Simulation summary

With r²SCAN, we obtain for Sr2AuNpS5 (space group #36) a Vzz at the Au nucleus of -22.5 ×10²¹ V/m², an EFG asymmetry (Au) of 0.73, a size of the Au NMR quadrupolar coupling CQ of 297 MHz and a maximum gold nuclear quadrupole resonance (NQR) frequency of 161 MHz.

With r2SCAN+rVV10 shifted to the HSE06 gap, we obtain for K2Ce2VS6 (space group #12) a direct absorption edge (α = 10 μm⁻¹) of 0.73 eV.